zinc-blende GaSb, tellurium-beryllium pair (TeSb–BeGa), q = 0, C3v | HSE06 at r²SCAN's lattice | average distance between the defect Be and its 3 neighbouring Sb atoms in a supercell of 64 lattice sites sampled at a single k-point: 2.474 Å